Computed values

When Bi substituting for Sb in Ga5AlAs5Sb (Cm) (1 in 4) is calculated with r2SCAN+SOC (remark: doubtful: it includes the strain energy of another functional's geometry), the substitution energy is 0.72 eV. When the Cd$_{Bi}$ defect in Zr$_{4}$Bi$_{3}$ (I$\bar{4}$3d) (1-in-12 replacement) is calculated with DFT-PBEsol, the substitution energy is 0.87 eV. We ran SOGGA on the Ta$_{Hf}$ defect in Hf$_{2}$ZrIr$_{9}$ (P4/mmm) (1-in-4 replacement) and found that its substitution energy is 0.28 eV. When I substituting for Te in rock-salt SnTe (Fm-3m) (1 in 16) is calculated with PET-OMAD-S (machine-learned potential), the substitution energy is -0.05 eV. We ran MS0 on the Ga$_{Pb}$ defect (6-fold site) in Pb$_{2}$STe (Pmc2$_{1}$) (1-in-16 replacement) (remark: doubtful: it includes the strain energy of another functional's geometry) and found that its substitution energy is 0.57 eV. When the Zn$_{Al}$ defect (site 2 of 4) in TiWPt$_{2}$Al$_{4}$ (Pmm2) (1-in-16 replacement) is calculated with hybrid DFT (HSE06), the substitution energy is 0.72 eV. When the Ge$_{Mo}$ defect (site 2 of 2) in β′-molybdic oxide (P2$_{1}$/c) (1-in-8 replacement) is calculated with r2SCAN+rVV10, the substitution energy is 5.87 eV. We ran DFT-PBEsol on the Ga$_{Zn}$ defect in Cu$_{3}$Zn (I4/mmm) (1-in-9 replacement) and found that its substitution energy is -0.19 eV. We ran DFT-PBEsol on the As$_{Si}$ defect in NpCo$_{2}$Si$_{2}$ (I4/mmm) (1-in-10 replacement) (remark: not the ground state) and found that its substitution energy is 0.17 eV. We ran r2SCAN+rVV10 on Au substituting for Mg in MgTi2Sn (P4/mmm) (1 in 8) and found that its substitution energy is -0.71 eV. When the In$_{Pd}$ defect in LaPd$_{2}$Al$_{3}$ (P6/mmm) (1-in-12 replacement) is calculated with DFT (r2SCAN), the substitution energy is 1.57 eV. When the Se$_{Te}$ defect (site 3 of 3) in Ag$_{2}$SnTe$_{3}$ (Cc) (1-in-18 replacement) is calculated with PET-OMat-S (machine-learned potential), the substitution energy is -0.15 eV.